DFT results

Formula & System & Theory & Remark & Result \\
\hline
NH$_2$/NH$_3$-terminated GaN(0001) (3:1, one ligand on every top Ga) after NH$_2$-to-Br exchange at 1.0 sites/nm² & reaction NH2(surface) + HBr(g) → Br(surface) + NH3(g), 1.05 nm² slab cell & HSE06//r2SCAN+rVV10 & not checked against measurements; the polar slab has an unscreened field & mean reaction energy (from zero up to this coverage) -1.25 eV \\
cubic TaN(100) from a bare start, with 5.2 N per nm² substituted, each by 2 O & reaction N(surface) + O2(g) → 2 O(surface) + 1/2 N2(g), 0.77 nm² slab cell & RPBE//r2SCAN+rVV10 & not checked against measurements; a rebuilt layer, which a real surface needn't reach; the slab may be too thin; the starting surface has a lower form & mean reaction energy (from zero up to this coverage) -6.88 eV \\
CoSi$_2$(111) (Si/Co/Si trilayer termination) + 3.6 O/nm² (adsorbed on the bare surface) & reaction 1/2 O2(g) → O(surface), 1.10 nm² slab cell & RPBE//r2SCAN+rVV10 & not checked against measurements; a rebuilt layer, which a real surface needn't reach & mean reaction energy (from zero up to this coverage) -3.12 eV; mean reaction energy (from 0.9 per nm² up to this coverage) -3.43 eV \\
initially bare Ir(111), after adsorbing 5.2 O per nm² & reaction 1/2 O2(g) → O(surface), 0.76 nm² cell & rev-vdW-DF2//r2SCAN+rVV10 & r2SCAN+rVV10 missed its lab check & mean reaction energy (from zero up to this coverage) -1.82 eV; mean reaction energy (from 3.9 per nm² up to this coverage) -1.68 eV \\
initially unpassivated 4H-SiC(11$\bar{2}$0) with 29.8 nm⁻² adsorbed F & reaction F(g) → F(surface), 1.07 nm² slab cell & RPBE//r2SCAN+rVV10 & r2SCAN+rVV10 missed its lab check on metals; a rebuilt layer, which a real surface needn't reach & mean reaction energy (from zero up to this coverage) -4.48 eV \\
AlN(10$\bar{1}$0) with OH singly capping each uppermost Al and H singly capping each uppermost N, 2.2 OH per nm² of which are substituted by Br & reaction OH(surface) + 1/2 Br2(g) → Br(surface) + 1/2 O2(g) + 1/2 H2(g), 0.93 nm² slab cell & RPBE//r2SCAN+rVV10 & not checked against measurements; the starting surface has a lower form & mean reaction energy (from zero up to this coverage) 1.87 eV \\
Ru(10$\bar{1}$0) + 2.2 Br/nm² (adsorbed on the bare surface) & reaction 1/2 Br2(g) → Br(surface), 0.92 nm² slab cell & rev-vdW-DF2//r2SCAN+rVV10 & r2SCAN+rVV10 missed its lab check; its electronic state is in doubt; r2SCAN+rVV10's magnetism here may be an artefact & mean reaction energy (from zero up to this coverage) -2.51 eV; mean reaction energy (from 1.1 per nm² up to this coverage) -2.53 eV \\
initially bare Cu(100), after adsorbing 3.9 S per nm² & reaction 1/2 S2(g) → S(surface), 1.01 nm² cell & RPBE//r2SCAN+rVV10 & r2SCAN+rVV10 missed its lab check & mean reaction energy (from zero up to this coverage) -2.04 eV; mean reaction energy (from 1.0 per nm² up to this coverage) -2.06 eV \\
initially bare Si(100), with buckled dimers (p(2×2)), after adsorbing 10.2 I per nm² & reaction I(g) → I(surface), 1.18 nm² cell & r2SCAN+rVV10 & this method missed its lab check on metals; a rebuilt layer, which a real surface needn't reach & mean reaction energy (from zero up to this coverage) -2.36 eV \\
Co(0001) + 14.3 H/nm² (adsorbed on the bare surface) & reaction H(g) → H(surface), 0.63 nm² slab cell & r2SCAN+rVV10 & this method missed its lab check & mean reaction energy (from zero up to this coverage) -2.90 eV \\
fluorinated anatase TiO2(101), with 5.2 terminal F and 5.2 bridging F per nm², after adsorbing 5.2 HF per nm² & reaction HF(g) → HF(surface, split or whole), 1.16 nm² slab cell & rev-vdW-DF2//r2SCAN+rVV10 & not checked against measurements; a rebuilt layer, which a real surface needn't reach & mean reaction energy (from zero up to this coverage) -0.70 eV; mean reaction energy (from 3.4 per nm² up to this coverage) -0.71 eV \\
WZ-ZnO(10$\bar{1}$0) (clean surface + 11.9 H_ads per nm²) & reaction 1/2 H2(g) → H(surface), 1.34 nm² slab cell & RPBE//r2SCAN+rVV10 & not checked against measurements; a rebuilt layer, which a real surface needn't reach & mean reaction energy (from zero up to this coverage) -0.24 eV; mean reaction energy (from 8.9 per nm² up to this coverage) -0.33 eV \\